Relaxed structures from a DFT study of a neutral Al atom on Ga's site in clean GaP(001)-2×4 with mixed dimers

They can include metastable forms and reference structures, such as a clean host or a free molecule. Learned potentials proposed many of the starting structures, and made any amorphous part.

A slab (AlGa81H24P82), relaxed in r2SCAN+rVV10 with the first 56 atoms held:
188
Lattice="15.3776 0 0 0 15.3776 0 0 0 27.5" pbc="T T F"
H 0.835 0 6
H 3.01 0 6
H 6.854 0 6
H 8.524 0 6
H 10.698 0 6
H 14.543 0 6
H 3.01 3.844 6
H 4.679 3.844 6
H 6.854 3.844 6
H 10.698 3.844 6
H 12.368 3.844 6
H 14.543 3.844 6
H 0.835 7.689 6
H 3.01 7.689 6
H 6.854 7.689 6
H 8.524 7.689 6
H 10.698 7.689 6
H 14.543 7.689 6
H 3.01 11.533 6
H 4.679 11.533 6
H 6.854 11.533 6
H 10.698 11.533 6
H 12.368 11.533 6
H 14.543 11.533 6
P 1.922 0 6.929
P 5.767 0 6.929
P 9.611 0 6.929
P 13.455 0 6.929
P 1.922 3.844 6.929
P 5.767 3.844 6.929
P 9.611 3.844 6.929
P 13.455 3.844 6.929
P 1.922 7.689 6.929
P 5.767 7.689 6.929
P 9.611 7.689 6.929
P 13.455 7.689 6.929
P 1.922 11.533 6.929
P 5.767 11.533 6.929
P 9.611 11.533 6.929
P 13.455 11.533 6.929
Ga 1.922 1.922 8.288
Ga 5.767 1.922 8.288
Ga 9.611 1.922 8.288
Ga 13.455 1.922 8.288
Ga 1.922 5.767 8.288
Ga 5.767 5.767 8.288
Ga 9.611 5.767 8.288
Ga 13.455 5.767 8.288
Ga 1.922 9.611 8.288
Ga 5.767 9.611 8.288
Ga 9.611 9.611 8.288
Ga 13.455 9.611 8.288
Ga 1.922 13.455 8.288
Ga 5.767 13.455 8.288
Ga 9.611 13.455 8.288
Ga 13.455 13.455 8.288
P 0.018 1.945 9.645
P 7.706 1.949 9.64
P 0.018 5.742 9.642
P 7.706 5.74 9.639
P 0.018 9.633 9.645
P 7.706 9.638 9.64
P 0.018 13.431 9.642
P 7.706 13.429 9.639
P 3.85 1.891 9.65
P 11.562 1.891 9.651
P 3.852 5.799 9.651
P 11.561 5.799 9.652
P 3.851 9.579 9.65
P 11.562 9.58 9.651
P 3.852 13.488 9.651
P 11.561 13.488 9.652
Ga 3.896 0.001 11.05
Ga 7.727 -0.001 10.975
Ga 11.643 0.002 11.049
Ga 0.081 3.845 11.016
Ga 3.854 3.844 10.983
Ga 7.77 3.846 11.017
Ga 11.601 3.845 10.984
Ga 0.039 7.686 10.99
Ga 3.896 7.69 11.05
Ga 7.727 7.688 10.976
Ga 11.643 7.69 11.049
Ga 0.081 11.533 11.015
Ga 3.854 11.533 10.983
Ga 7.77 11.534 11.017
Ga 11.601 11.533 10.984
Ga 0.039 15.374 10.989
P 9.67 0.004 12.33
P 5.801 3.844 12.311
P 9.696 3.844 12.347
P 9.67 7.692 12.331
P 5.801 11.532 12.311
P 9.696 11.532 12.346
P 5.827 0.004 12.366
P 1.956 3.847 12.398
P 13.541 3.847 12.365
P 1.94 7.684 12.394
P 5.827 7.692 12.366
P 13.556 7.685 12.428
P 1.956 11.534 12.398
P 13.541 11.535 12.364
P 1.94 15.373 12.393
P 13.557 15.374 12.427
Ga 5.823 1.943 13.693
Ga 9.67 1.925 13.693
Ga 5.808 5.749 13.684
Ga 9.685 5.767 13.684
Ga 5.822 9.631 13.692
Ga 9.67 9.613 13.693
Ga 5.808 13.438 13.682
Ga 9.686 13.457 13.682
Ga 1.925 1.928 13.759
Ga 13.568 1.946 13.759
Ga 13.564 5.741 13.775
Ga 1.929 5.758 13.776
Ga 1.926 9.617 13.761
Ga 13.567 9.635 13.76
Ga 1.928 13.446 13.774
Ga 13.565 13.429 13.774
P 3.883 1.941 15.035
P 11.61 1.94 15.035
P 7.747 1.959 15.034
P 7.747 5.747 14.994
P 3.885 9.63 15.037
P 7.747 9.644 15.033
P 11.608 9.63 15.037
P 7.747 13.436 14.991
P 3.887 5.74 15.056
P 11.607 5.741 15.055
P 3.885 13.429 15.053
P 11.609 13.43 15.053
P 0.058 1.937 15.234
P 0.058 9.626 15.235
P 0.058 5.754 15.254
P 0.058 13.443 15.253
Ga 3.882 0.007 16.342
Ga 11.621 0.007 16.343
Ga 3.887 7.696 16.344
Ga 7.745 7.677 16.31
Ga 11.616 7.696 16.345
Ga 7.745 15.367 16.305
Ga 3.941 3.826 16.44
Ga 11.546 3.826 16.439
Ga 7.75 3.878 16.413
Ga 3.94 11.518 16.44
Ga 11.546 11.518 16.438
Ga 7.75 11.566 16.405
Ga 0.055 0.011 16.633
Ga 0.056 7.701 16.633
Ga 0.061 3.836 16.676
Ga 0.061 11.526 16.677
P 5.825 7.639 17.63
P 9.672 7.639 17.624
P 5.823 15.334 17.62
P 9.673 15.334 17.614
P 5.875 3.877 17.804
P 9.617 3.877 17.809
P 5.879 11.566 17.799
P 9.614 11.566 17.804
P 2.083 0.039 17.963
P 13.414 0.039 17.97
P 2.097 3.814 18.017
P 13.396 3.814 18.01
P 2.084 7.728 17.963
P 13.412 7.727 17.97
P 2.098 11.504 18.019
P 13.395 11.504 18.012
Ga 3.132 5.791 18.833
Ga 12.362 5.788 18.834
Ga 3.132 13.482 18.838
Ga 12.362 13.48 18.839
Ga 5.947 1.845 19.028
Ga 9.547 1.842 19.026
Ga 3.278 1.903 18.979
Ga 12.217 1.905 18.979
Ga 5.942 9.537 19.026
Ga 9.555 9.534 19.025
Ga 3.276 9.592 18.977
Ga 12.219 9.593 18.976
Ga 5.621 5.81 19.239
Ga 9.872 5.813 19.239
Ga 5.634 13.513 19.211
Ga 9.86 13.516 19.211
Al 7.745 6.845 20.137
Ga 7.746 14.478 20.14
P 7.747 1.436 20.534
P 7.748 9.171 20.541

A slab (AlGa81H24P82), relaxed in r2SCAN+rVV10 with the first 56 atoms held:
188
Lattice="15.3776 0 0 0 15.3776 0 0 0 27.5" pbc="T T F"
H 0.835 0 6
H 3.01 0 6
H 6.854 0 6
H 8.524 0 6
H 10.698 0 6
H 14.543 0 6
H 3.01 3.844 6
H 4.679 3.844 6
H 6.854 3.844 6
H 10.698 3.844 6
H 12.368 3.844 6
H 14.543 3.844 6
H 0.835 7.689 6
H 3.01 7.689 6
H 6.854 7.689 6
H 8.524 7.689 6
H 10.698 7.689 6
H 14.543 7.689 6
H 3.01 11.533 6
H 4.679 11.533 6
H 6.854 11.533 6
H 10.698 11.533 6
H 12.368 11.533 6
H 14.543 11.533 6
P 1.922 0 6.929
P 5.767 0 6.929
P 9.611 0 6.929
P 13.455 0 6.929
P 1.922 3.844 6.929
P 5.767 3.844 6.929
P 9.611 3.844 6.929
P 13.455 3.844 6.929
P 1.922 7.689 6.929
P 5.767 7.689 6.929
P 9.611 7.689 6.929
P 13.455 7.689 6.929
P 1.922 11.533 6.929
P 5.767 11.533 6.929
P 9.611 11.533 6.929
P 13.455 11.533 6.929
Ga 1.922 1.922 8.288
Ga 5.767 1.922 8.288
Ga 9.611 1.922 8.288
Ga 13.455 1.922 8.288
Ga 1.922 5.767 8.288
Ga 5.767 5.767 8.288
Ga 9.611 5.767 8.288
Ga 13.455 5.767 8.288
Ga 1.922 9.611 8.288
Ga 5.767 9.611 8.288
Ga 9.611 9.611 8.288
Ga 13.455 9.611 8.288
Ga 1.922 13.455 8.288
Ga 5.767 13.455 8.288
Ga 9.611 13.455 8.288
Ga 13.455 13.455 8.288
P 0.018 1.944 9.645
P 7.706 1.949 9.64
P 0.018 5.742 9.642
P 7.706 5.74 9.639
P 0.018 9.633 9.645
P 7.706 9.638 9.64
P 0.018 13.431 9.642
P 7.706 13.429 9.639
P 3.851 1.89 9.65
P 11.562 1.891 9.651
P 3.852 5.799 9.651
P 11.561 5.799 9.652
P 3.851 9.579 9.65
P 11.562 9.58 9.651
P 3.852 13.488 9.651
P 11.561 13.488 9.652
Ga 3.896 0.001 11.05
Ga 7.727 -0.001 10.976
Ga 11.642 0.001 11.049
Ga 0.081 3.845 11.015
Ga 3.854 3.844 10.983
Ga 7.77 3.846 11.017
Ga 11.601 3.844 10.983
Ga 0.039 7.686 10.99
Ga 3.896 7.69 11.05
Ga 7.727 7.688 10.976
Ga 11.643 7.69 11.049
Ga 0.081 11.533 11.015
Ga 3.854 11.533 10.983
Ga 7.77 11.534 11.017
Ga 11.601 11.533 10.983
Ga 0.039 15.374 10.991
P 9.67 0.003 12.331
P 5.8 3.844 12.311
P 9.696 3.844 12.346
P 9.67 7.693 12.331
P 5.8 11.532 12.311
P 9.696 11.532 12.346
P 5.826 0.003 12.367
P 1.956 3.847 12.398
P 13.541 3.846 12.363
P 1.94 7.684 12.394
P 5.826 7.692 12.366
P 13.556 7.685 12.427
P 1.956 11.535 12.398
P 13.541 11.535 12.363
P 1.941 15.372 12.395
P 13.556 15.374 12.427
Ga 5.821 1.943 13.692
Ga 9.671 1.925 13.692
Ga 5.808 5.749 13.683
Ga 9.686 5.768 13.683
Ga 5.822 9.632 13.693
Ga 9.671 9.613 13.693
Ga 5.807 13.437 13.684
Ga 9.685 13.456 13.683
Ga 1.925 1.929 13.76
Ga 13.567 1.946 13.759
Ga 13.565 5.739 13.772
Ga 1.929 5.757 13.775
Ga 1.926 9.617 13.761
Ga 13.567 9.635 13.759
Ga 1.93 13.445 13.776
Ga 13.565 13.43 13.772
P 3.883 1.943 15.037
P 11.609 1.941 15.036
P 7.746 1.957 15.031
P 7.747 5.747 14.992
P 3.884 9.63 15.038
P 7.747 9.646 15.033
P 11.61 9.631 15.036
P 7.747 13.434 14.993
P 3.887 5.742 15.057
P 11.609 5.74 15.053
P 3.887 13.426 15.058
P 11.609 13.43 15.053
P 0.057 1.938 15.235
P 0.057 9.626 15.234
P 0.057 5.753 15.251
P 0.057 13.444 15.251
Ga 3.881 0.007 16.343
Ga 11.621 0.006 16.343
Ga 3.883 7.697 16.347
Ga 7.745 7.677 16.308
Ga 11.623 7.695 16.342
Ga 7.745 15.367 16.306
Ga 3.939 3.829 16.442
Ga 11.547 3.828 16.439
Ga 7.748 3.877 16.406
Ga 3.94 11.514 16.446
Ga 11.546 11.518 16.439
Ga 7.749 11.565 16.41
Ga 0.054 0.012 16.633
Ga 0.055 7.698 16.63
Ga 0.06 3.837 16.677
Ga 0.06 11.528 16.674
P 9.677 7.646 17.612
P 5.825 7.653 17.629
P 5.822 15.338 17.619
P 9.673 15.334 17.614
P 5.879 3.876 17.804
P 9.613 3.873 17.804
P 5.881 11.557 17.812
P 9.616 11.563 17.807
P 2.08 0.04 17.963
P 13.414 0.038 17.971
P 2.095 3.815 18.02
P 13.395 3.815 18.012
P 2.076 7.727 17.961
P 13.416 7.725 17.969
P 2.09 11.504 18.017
P 13.397 11.505 18.01
Ga 3.127 5.794 18.838
Ga 12.361 5.79 18.839
Ga 3.127 13.481 18.836
Ga 12.362 13.48 18.84
Ga 5.946 1.845 19.029
Ga 9.549 1.841 19.027
Ga 3.277 1.903 18.978
Ga 12.217 1.904 18.976
Al 5.972 9.527 19.043
Ga 9.57 9.529 19.031
Ga 3.265 9.592 18.972
Ga 12.226 9.593 18.97
Ga 5.631 5.822 19.217
Ga 9.857 5.825 19.204
Ga 5.63 13.518 19.208
Ga 9.859 13.515 19.21
Ga 7.747 6.788 20.141
Ga 7.745 14.478 20.138
P 7.748 1.436 20.534
P 7.779 9.12 20.537

A slab (AlGa81H24P82), relaxed in r2SCAN+rVV10 with the first 56 atoms held:
188
Lattice="15.3776 0 0 0 15.3776 0 0 0 27.5" pbc="T T F"
H 0.835 0 6
H 3.01 0 6
H 6.854 0 6
H 8.524 0 6
H 10.698 0 6
H 14.543 0 6
H 3.01 3.844 6
H 4.679 3.844 6
H 6.854 3.844 6
H 10.698 3.844 6
H 12.368 3.844 6
H 14.543 3.844 6
H 0.835 7.689 6
H 3.01 7.689 6
H 6.854 7.689 6
H 8.524 7.689 6
H 10.698 7.689 6
H 14.543 7.689 6
H 3.01 11.533 6
H 4.679 11.533 6
H 6.854 11.533 6
H 10.698 11.533 6
H 12.368 11.533 6
H 14.543 11.533 6
P 1.922 0 6.929
P 5.767 0 6.929
P 9.611 0 6.929
P 13.455 0 6.929
P 1.922 3.844 6.929
P 5.767 3.844 6.929
P 9.611 3.844 6.929
P 13.455 3.844 6.929
P 1.922 7.689 6.929
P 5.767 7.689 6.929
P 9.611 7.689 6.929
P 13.455 7.689 6.929
P 1.922 11.533 6.929
P 5.767 11.533 6.929
P 9.611 11.533 6.929
P 13.455 11.533 6.929
Ga 1.922 1.922 8.288
Ga 5.767 1.922 8.288
Ga 9.611 1.922 8.288
Ga 13.455 1.922 8.288
Ga 1.922 5.767 8.288
Ga 5.767 5.767 8.288
Ga 9.611 5.767 8.288
Ga 13.455 5.767 8.288
Ga 1.922 9.611 8.288
Ga 5.767 9.611 8.288
Ga 9.611 9.611 8.288
Ga 13.455 9.611 8.288
Ga 1.922 13.455 8.288
Ga 5.767 13.455 8.288
Ga 9.611 13.455 8.288
Ga 13.455 13.455 8.288
P 0.018 1.945 9.645
P 7.706 1.949 9.64
P 0.018 5.742 9.642
P 7.706 5.74 9.639
P 0.018 9.633 9.645
P 7.706 9.638 9.64
P 0.018 13.431 9.642
P 7.706 13.429 9.639
P 3.851 1.89 9.65
P 11.562 1.891 9.651
P 3.852 5.799 9.651
P 11.561 5.799 9.652
P 3.851 9.579 9.65
P 11.562 9.58 9.651
P 3.852 13.488 9.651
P 11.561 13.487 9.652
Ga 3.897 0.001 11.05
Ga 7.727 0 10.976
Ga 11.642 0.001 11.048
Ga 0.081 3.845 11.016
Ga 3.854 3.844 10.983
Ga 7.77 3.846 11.018
Ga 11.601 3.845 10.983
Ga 0.039 7.686 10.99
Ga 7.727 7.688 10.976
Ga 11.643 7.69 11.049
Ga 0.081 11.533 11.015
Ga 3.855 11.532 10.983
Ga 7.77 11.534 11.017
Ga 11.601 11.533 10.983
Ga 0.039 15.375 10.99
Ga 3.896 7.689 11.05
P 9.67 0.004 12.33
P 5.8 3.844 12.312
P 9.696 3.844 12.347
P 9.67 7.692 12.331
P 5.801 11.531 12.312
P 9.696 11.532 12.346
P 5.827 0.004 12.368
P 1.956 3.846 12.398
P 13.541 3.847 12.364
P 1.94 7.683 12.394
P 5.827 7.691 12.367
P 13.556 7.685 12.427
P 1.957 11.534 12.397
P 13.541 11.537 12.362
P 1.941 15.372 12.394
P 13.555 15.374 12.426
Ga 5.822 1.944 13.694
Ga 9.672 1.924 13.692
Ga 5.808 5.749 13.685
Ga 9.686 5.768 13.684
Ga 5.822 9.63 13.694
Ga 9.671 9.613 13.693
Ga 5.808 13.437 13.683
Ga 9.686 13.456 13.683
Ga 1.925 1.927 13.759
Ga 13.564 1.946 13.758
Ga 13.564 5.741 13.774
Ga 1.927 5.757 13.776
Ga 1.927 9.616 13.76
Ga 13.566 9.637 13.757
Ga 1.929 13.445 13.774
Ga 13.566 13.43 13.773
P 3.883 1.941 15.038
P 11.608 1.945 15.039
P 7.749 1.957 15.032
P 7.747 5.747 14.995
P 3.884 9.627 15.039
P 7.747 9.644 15.033
P 11.61 9.632 15.036
P 7.747 13.435 14.992
P 3.886 5.741 15.057
P 11.608 5.742 15.055
P 3.886 13.425 15.055
P 11.609 13.433 15.052
P 0.055 1.934 15.23
P 0.057 9.629 15.23
P 0.056 5.754 15.252
P 0.059 13.443 15.252
Ga 3.881 0.004 16.342
Ga 11.621 0.009 16.343
Ga 7.754 7.678 16.311
Ga 11.619 7.697 16.344
Ga 7.746 15.366 16.306
Ga 3.93 3.829 16.442
Ga 11.541 3.832 16.445
Ga 7.761 3.874 16.409
Ga 3.879 7.694 16.35
Ga 3.941 11.514 16.443
Ga 11.549 11.521 16.437
Ga 7.752 11.564 16.408
Ga 0.053 0.011 16.632
Ga 0.054 7.705 16.628
Ga 0.054 3.832 16.671
Ga 0.063 11.526 16.676
P 5.828 7.644 17.628
P 9.678 7.648 17.623
P 5.822 15.326 17.618
P 9.673 15.338 17.615
P 5.88 3.856 17.796
P 9.615 3.889 17.822
P 5.881 11.557 17.804
P 9.618 11.569 17.803
P 2.081 0.035 17.962
P 13.414 0.041 17.97
P 2.081 3.811 18.013
P 13.395 3.814 18.01
P 2.072 7.73 17.962
P 13.418 7.731 17.965
P 2.099 11.501 18.02
P 13.398 11.507 18.009
Ga 3.098 5.789 18.843
Ga 12.37 5.794 18.836
Ga 3.132 13.478 18.839
Ga 12.364 13.481 18.838
Ga 5.939 1.828 19.033
Ga 9.545 1.847 19.027
Ga 3.268 1.902 18.973
Ga 12.216 1.907 18.98
Ga 5.966 9.532 19.044
Ga 9.566 9.538 19.031
Ga 3.28 9.588 18.985
Ga 12.226 9.595 18.973
Al 5.647 5.811 19.165
Ga 9.877 5.844 19.244
Ga 5.635 13.506 19.212
Ga 9.862 13.517 19.209
Ga 7.748 14.474 20.14
Ga 7.761 6.802 20.175
P 7.744 1.432 20.535
P 7.775 9.142 20.546

A slab (AlGa81H24P82), relaxed in r2SCAN+rVV10 with the first 56 atoms held:
188
Lattice="15.3776 0 0 0 15.3776 0 0 0 27.5" pbc="T T F"
H 0.835 0 6
H 3.01 0 6
H 6.854 0 6
H 8.524 0 6
H 10.698 0 6
H 14.543 0 6
H 3.01 3.844 6
H 4.679 3.844 6
H 6.854 3.844 6
H 10.698 3.844 6
H 12.368 3.844 6
H 14.543 3.844 6
H 0.835 7.689 6
H 3.01 7.689 6
H 6.854 7.689 6
H 8.524 7.689 6
H 10.698 7.689 6
H 14.543 7.689 6
H 3.01 11.533 6
H 4.679 11.533 6
H 6.854 11.533 6
H 10.698 11.533 6
H 12.368 11.533 6
H 14.543 11.533 6
P 1.922 0 6.929
P 5.767 0 6.929
P 9.611 0 6.929
P 13.455 0 6.929
P 1.922 3.844 6.929
P 5.767 3.844 6.929
P 9.611 3.844 6.929
P 13.455 3.844 6.929
P 1.922 7.689 6.929
P 5.767 7.689 6.929
P 9.611 7.689 6.929
P 13.455 7.689 6.929
P 1.922 11.533 6.929
P 5.767 11.533 6.929
P 9.611 11.533 6.929
P 13.455 11.533 6.929
Ga 1.922 1.922 8.288
Ga 5.767 1.922 8.288
Ga 9.611 1.922 8.288
Ga 13.455 1.922 8.288
Ga 1.922 5.767 8.288
Ga 5.767 5.767 8.288
Ga 9.611 5.767 8.288
Ga 13.455 5.767 8.288
Ga 1.922 9.611 8.288
Ga 5.767 9.611 8.288
Ga 9.611 9.611 8.288
Ga 13.455 9.611 8.288
Ga 1.922 13.455 8.288
Ga 5.767 13.455 8.288
Ga 9.611 13.455 8.288
Ga 13.455 13.455 8.288
P 0.018 1.945 9.645
P 7.706 1.949 9.64
P 0.018 5.742 9.642
P 7.706 5.74 9.639
P 0.018 9.633 9.645
P 3.85 9.579 9.65
P 7.706 9.637 9.64
P 0.018 13.431 9.642
P 7.706 13.428 9.639
P 3.85 1.891 9.65
P 11.562 1.891 9.651
P 3.852 5.799 9.651
P 11.561 5.799 9.652
P 11.562 9.58 9.651
P 3.852 13.488 9.651
P 11.561 13.488 9.652
Ga 3.896 0.001 11.05
Ga 7.728 -0.001 10.976
Ga 11.643 0.001 11.049
Ga 0.082 3.845 11.015
Ga 3.855 3.844 10.983
Ga 7.77 3.845 11.018
Ga 11.601 3.844 10.983
Ga 0.039 7.686 10.99
Ga 3.896 7.69 11.05
Ga 7.727 7.688 10.976
Ga 11.642 7.69 11.049
Ga 0.081 11.533 11.015
Ga 3.854 11.533 10.983
Ga 7.77 11.533 11.018
Ga 11.601 11.533 10.983
Ga 0.039 15.375 10.99
P 9.671 0.003 12.331
P 5.8 3.843 12.311
P 9.696 3.843 12.347
P 9.67 7.692 12.331
P 5.8 11.531 12.311
P 9.696 11.531 12.347
P 5.826 0.003 12.366
P 1.956 3.847 12.398
P 13.542 3.847 12.363
P 1.941 7.684 12.394
P 5.826 7.691 12.367
P 13.556 7.686 12.427
P 1.956 11.536 12.398
P 13.541 11.536 12.363
P 1.941 15.374 12.394
P 13.556 15.374 12.426
Ga 5.823 1.942 13.693
Ga 9.671 1.924 13.693
Ga 5.81 5.748 13.684
Ga 9.685 5.767 13.684
Ga 5.822 9.631 13.693
Ga 9.67 9.612 13.694
Ga 5.808 13.437 13.683
Ga 9.685 13.455 13.683
Ga 1.926 1.93 13.76
Ga 13.566 1.946 13.758
Ga 13.564 5.74 13.773
Ga 1.929 5.757 13.777
Ga 1.925 9.617 13.76
Ga 13.566 9.636 13.758
Ga 1.929 13.446 13.775
Ga 13.566 13.429 13.774
P 3.884 1.943 15.038
P 11.61 1.941 15.037
P 7.747 1.958 15.033
P 7.747 5.746 14.994
P 3.883 9.631 15.037
P 7.745 9.644 15.034
P 11.61 9.63 15.037
P 7.747 13.435 14.991
P 3.887 5.74 15.058
P 11.609 5.74 15.054
P 3.886 13.429 15.055
P 11.609 13.429 15.054
P 0.056 1.936 15.233
P 0.056 9.629 15.232
P 0.057 5.756 15.252
P 0.058 13.444 15.253
Ga 3.882 0.007 16.343
Ga 11.622 0.006 16.343
Ga 3.891 7.698 16.345
Ga 7.742 7.677 16.311
Ga 11.621 7.694 16.343
Ga 7.746 15.367 16.304
Ga 3.951 3.826 16.446
Ga 11.547 3.827 16.441
Ga 7.749 3.877 16.411
Ga 3.939 11.517 16.444
Ga 11.547 11.516 16.441
Ga 7.751 11.565 16.407
Ga 0.055 0.012 16.635
Ga 0.047 7.705 16.629
Ga 0.053 3.835 16.671
Ga 0.061 11.527 16.678
P 5.824 7.64 17.633
P 9.674 7.642 17.615
P 5.824 15.335 17.62
P 9.674 15.334 17.613
P 5.884 3.886 17.813
P 9.615 3.874 17.808
P 5.88 11.564 17.803
P 9.614 11.561 17.807
P 2.083 0.04 17.965
P 13.414 0.039 17.97
P 2.09 3.805 18.014
P 13.394 3.815 18.013
P 2.074 7.74 17.96
P 13.412 7.728 17.971
P 2.098 11.503 18.02
P 13.395 11.502 18.012
Al 3.087 5.793 18.799
Ga 12.354 5.791 18.843
Ga 3.132 13.482 18.839
Ga 12.361 13.479 18.839
Ga 5.957 1.848 19.024
Ga 9.556 1.84 19.029
Ga 3.283 1.897 18.992
Ga 12.222 1.905 18.984
Ga 5.959 9.533 19.029
Ga 9.554 9.525 19.03
Ga 3.284 9.599 18.996
Ga 12.22 9.592 18.984
Ga 9.851 5.825 19.216
Ga 5.634 13.513 19.212
Ga 9.86 13.513 19.208
Ga 5.59 5.828 19.251
Ga 7.725 6.78 20.125
Ga 7.748 14.48 20.135
P 7.752 1.436 20.532
P 7.753 9.117 20.533

A slab (AlGa81H24P82), relaxed in r2SCAN+rVV10 with the first 56 atoms held:
188
Lattice="15.3776 0 0 0 15.3776 0 0 0 27.5" pbc="T T F"
H 0.835 0 6
H 3.01 0 6
H 6.854 0 6
H 8.524 0 6
H 10.698 0 6
H 14.543 0 6
H 3.01 3.844 6
H 4.679 3.844 6
H 6.854 3.844 6
H 10.698 3.844 6
H 12.368 3.844 6
H 14.543 3.844 6
H 0.835 7.689 6
H 3.01 7.689 6
H 6.854 7.689 6
H 8.524 7.689 6
H 10.698 7.689 6
H 14.543 7.689 6
H 3.01 11.533 6
H 4.679 11.533 6
H 6.854 11.533 6
H 10.698 11.533 6
H 12.368 11.533 6
H 14.543 11.533 6
P 1.922 0 6.929
P 5.767 0 6.929
P 9.611 0 6.929
P 13.455 0 6.929
P 1.922 3.844 6.929
P 5.767 3.844 6.929
P 9.611 3.844 6.929
P 13.455 3.844 6.929
P 1.922 7.689 6.929
P 5.767 7.689 6.929
P 9.611 7.689 6.929
P 13.455 7.689 6.929
P 1.922 11.533 6.929
P 5.767 11.533 6.929
P 9.611 11.533 6.929
P 13.455 11.533 6.929
Ga 1.922 1.922 8.288
Ga 5.767 1.922 8.288
Ga 9.611 1.922 8.288
Ga 13.455 1.922 8.288
Ga 1.922 5.767 8.288
Ga 5.767 5.767 8.288
Ga 9.611 5.767 8.288
Ga 13.455 5.767 8.288
Ga 1.922 9.611 8.288
Ga 5.767 9.611 8.288
Ga 9.611 9.611 8.288
Ga 13.455 9.611 8.288
Ga 1.922 13.455 8.288
Ga 5.767 13.455 8.288
Ga 9.611 13.455 8.288
Ga 13.455 13.455 8.288
P 0.018 1.944 9.645
P 3.85 1.89 9.65
P 7.706 1.949 9.64
P 0.018 5.742 9.642
P 7.706 5.74 9.639
P 0.018 9.633 9.645
P 3.85 9.579 9.65
P 7.706 9.637 9.64
P 0.018 13.431 9.642
P 7.706 13.428 9.639
P 11.563 1.891 9.651
P 3.852 5.799 9.651
P 11.562 5.799 9.652
P 11.563 9.58 9.651
P 3.852 13.488 9.651
P 11.562 13.488 9.652
Ga 3.896 0.001 11.05
Ga 7.728 -0.001 10.976
Ga 11.643 0.002 11.049
Ga 0.081 3.845 11.015
Ga 3.853 3.844 10.982
Ga 7.77 3.845 11.018
Ga 11.602 3.844 10.983
Ga 0.039 7.686 10.991
Ga 3.896 7.69 11.05
Ga 7.728 7.688 10.977
Ga 11.643 7.69 11.049
Ga 0.081 11.533 11.015
Ga 3.853 11.533 10.982
Ga 7.77 11.533 11.018
Ga 11.602 11.534 10.983
Ga 0.039 15.375 10.99
P 9.671 0.004 12.331
P 5.799 3.842 12.31
P 9.698 3.843 12.346
P 9.671 7.692 12.331
P 5.799 11.532 12.31
P 9.698 11.532 12.346
P 5.826 0.003 12.366
P 1.955 3.846 12.398
P 13.542 3.847 12.364
P 1.94 7.684 12.394
P 5.826 7.692 12.366
P 13.556 7.685 12.428
P 1.956 11.535 12.398
P 13.542 11.536 12.364
P 1.94 15.373 12.394
P 13.556 15.374 12.428
Ga 5.821 1.943 13.693
Ga 9.671 1.924 13.693
Ga 5.807 5.747 13.682
Ga 9.686 5.765 13.683
Ga 5.821 9.633 13.692
Ga 9.672 9.614 13.693
Ga 5.808 13.437 13.682
Ga 9.686 13.456 13.683
Ga 1.926 1.928 13.76
Ga 13.567 1.946 13.76
Ga 13.566 5.74 13.775
Ga 1.928 5.757 13.775
Ga 1.925 9.617 13.761
Ga 13.567 9.636 13.76
Ga 1.928 13.446 13.775
Ga 13.565 13.429 13.775
P 3.883 1.942 15.037
P 11.61 1.941 15.038
P 7.747 1.956 15.032
P 7.746 5.744 14.99
P 3.883 9.63 15.038
P 11.611 9.63 15.039
P 7.746 9.65 15.031
P 7.746 13.438 14.99
P 3.885 5.739 15.055
P 11.61 5.74 15.056
P 3.885 13.428 15.055
P 11.609 13.429 15.055
P 0.058 1.938 15.235
P 0.058 9.627 15.236
P 0.058 5.755 15.255
P 0.058 13.444 15.254
Ga 3.882 0.006 16.343
Ga 11.622 0.006 16.344
Ga 3.876 7.694 16.345
Al 7.745 7.679 16.307
Ga 11.628 7.694 16.346
Ga 7.745 15.368 16.305
Ga 3.939 3.828 16.443
Ga 11.548 3.827 16.443
Ga 7.75 3.874 16.407
Ga 3.939 11.517 16.443
Ga 11.547 11.517 16.442
Ga 7.75 11.571 16.406
Ga 0.055 0.012 16.635
Ga 0.056 7.701 16.636
Ga 0.061 3.836 16.678
Ga 0.061 11.526 16.678
P 5.82 7.644 17.621
P 9.678 7.644 17.615
P 5.824 15.334 17.62
P 9.673 15.335 17.614
P 5.88 3.873 17.803
P 9.613 3.873 17.808
P 5.88 11.563 17.802
P 9.613 11.564 17.807
P 2.083 0.04 17.964
P 13.413 0.04 17.972
P 2.097 3.813 18.02
P 13.396 3.812 18.014
P 2.082 7.729 17.967
P 13.415 7.728 17.975
P 2.097 11.504 18.02
P 13.395 11.504 18.014
Ga 3.13 5.791 18.843
Ga 12.364 5.788 18.844
Ga 3.133 13.482 18.839
Ga 12.36 13.48 18.841
Ga 5.942 1.842 19.031
Ga 9.551 1.839 19.031
Ga 3.275 1.902 18.986
Ga 12.22 1.904 18.988
Ga 5.944 9.532 19.033
Ga 9.555 9.53 19.032
Ga 3.276 9.594 18.988
Ga 12.22 9.595 18.984
Ga 5.631 5.82 19.214
Ga 9.862 5.824 19.213
Ga 5.633 13.511 19.21
Ga 9.859 13.515 19.209
Ga 7.745 6.792 20.135
Ga 7.745 14.48 20.136
P 7.746 1.436 20.534
P 7.748 9.126 20.535
